Holes in Cd2ZnTe3 (Cc) was studied in r2SCAN + SOC, where its thermoelectric power at 600 K and a carrier density of 1e+18 cm⁻³ equals 561 μV K⁻¹, its thermoelectric power at 600 K and a carrier density of 1e+19 cm⁻³ equals 364 μV K⁻¹, its thermoelectric power at 600 K and a carrier density of 1e+20 cm⁻³ equals 180 μV K⁻¹ and its thermoelectric power at 600 K and a carrier density of 1e+21 cm⁻³ equals 60 μV K⁻¹.
Within r2SCAN + SOC, holes in AgCuHgSnTe4 (I-4) (remark: The undoped crystal's own electrons and holes change the coefficient by 10 μV/K or more up to 10²⁰ per cm³ at 300 K, up to 10²⁰ at 600 K and up to 10²⁰ at 900 K, and the second set's often at heavier doping and lower temperature too. Those values, of which some even have their sign reversed, hang on the overlap, and on giving electrons and holes the same relaxation time. r2SCAN can close a real gap. HSE06 gives these bands a gap of 0.11 eV) is found to have a thermoelectric power at 600 K and a carrier density of 1e+18 cm⁻³ of -26 μV K⁻¹, a thermoelectric power at 600 K and a carrier density of 1e+19 cm⁻³ of -20 μV K⁻¹, a thermoelectric power at 600 K and a carrier density of 1e+20 cm⁻³ of 36 μV K⁻¹ and a thermoelectric power at 600 K and a carrier density of 1e+21 cm⁻³ of 66 μV K⁻¹.
Conduction electrons in O3PdSr2 (Immm) was studied in r2SCAN + SOC (remark: The undoped crystal's own electrons and holes change the coefficient by 10 μV/K or more up to 10¹⁹ per cm³ at 600 K and up to 10²⁰ at 900 K, and the second set's often at heavier doping and lower temperature too. Those values hang on the gap, and on giving electrons and holes the same relaxation time. r2SCAN usually makes a gap too narrow. HSE06 gives these bands a gap of 2.03 eV), where its thermoelectric power at 600 K and a carrier density of 1e+18 cm⁻³ equals -394 μV K⁻¹, its thermoelectric power at 600 K and a carrier density of 1e+19 cm⁻³ equals -455 μV K⁻¹, its thermoelectric power at 600 K and a carrier density of 1e+20 cm⁻³ equals -275 μV K⁻¹ and its thermoelectric power at 600 K and a carrier density of 1e+21 cm⁻³ equals -88 μV K⁻¹.
Hole transport in indium β-alumina (Al11InO17) was studied in r2SCAN + SOC, where its thermoelectric power at 600 K and a carrier density of 1e+18 cm⁻³ equals 755 μV K⁻¹, its thermoelectric power at 600 K and a carrier density of 1e+19 cm⁻³ equals 556 μV K⁻¹, its thermoelectric power at 600 K and a carrier density of 1e+20 cm⁻³ equals 357 μV K⁻¹ and its thermoelectric power at 600 K and a carrier density of 1e+21 cm⁻³ equals 153 μV K⁻¹.